Calculated properties

Sr2ScPd4Ga3 (P-4m2); r²SCAN; nearest neighbours (Pd–Ga): 2.53 Å; nearest neighbours (Sc–Pd): 2.69 Å; nearest neighbours (Sr–Ga): 3.31 Å
ScInSnI6 (P312); r2SCAN+rVV10; nearest neighbours (Sc–I): 2.90 Å; nearest neighbours (Sn–I): 3.14 Å; nearest neighbours (In–I): 3.38 Å
Ni6ZnAl5 (Cmmm); r²SCAN; nearest neighbours (Ni–Al): 2.46 Å; nearest neighbours (Ni–Zn): 2.49 Å
Li2Ti2Pt2GaAl (P-4m2); r²SCAN; nearest neighbours (Li–Ga): 2.63 Å; nearest neighbours (Li–Ti): 2.63 Å; nearest neighbours (Pt–Al): 2.63 Å; nearest neighbours (Ti–Pt): 2.63 Å
BaCa4Cu2N4 (P4/ncc); r²SCAN; nearest neighbours (Cu–N): 1.85 Å; nearest neighbours (Ca–N): 2.38 Å; nearest neighbours (Ba–N): 2.90 Å
Sc2VCo3 (R-3m); r²SCAN; nearest neighbours (V–Co): 2.36 Å; nearest neighbours (Sc–Co): 2.70 Å
Sc4MgIr2Zn (R-3m); r²SCAN; nearest neighbours (Sc–Zn): 2.80 Å; nearest neighbours (Sc–Ir): 2.82 Å; nearest neighbours (Sc–Mg): 2.88 Å
Ca2CrN3 (C2/c); r²SCAN; nearest neighbours (Cr–N): 1.73 Å; nearest neighbours (Ca–N): 2.41 Å
Cs2K3PuO6 (C2/m); r2SCAN+U; nearest neighbours (Pu–O): 2.01 Å; nearest neighbours (K–O): 2.63 Å; nearest neighbours (Cs–O): 2.97 Å
C10H4Cl6N2 (C2/c); r2SCAN+rVV10; nearest neighbours (C–H): 1.08 Å; nearest neighbours (C–N): 1.31 Å; nearest neighbours (C–C): 1.37 Å; nearest neighbours (C–Cl): 1.78 Å
KCuUTe3 (Cmcm); r2SCAN+rVV10; nearest neighbours (Cu–Te): 2.61 Å; nearest neighbours (U–Te): 3.04 Å; nearest neighbours (K–Te): 3.50 Å
FeRhIr3 (P-1); r²SCAN; nearest neighbours (Fe–Ir): 2.63 Å; nearest neighbours (Ir–Ir): 2.64 Å; nearest neighbours (Rh–Ir): 2.64 Å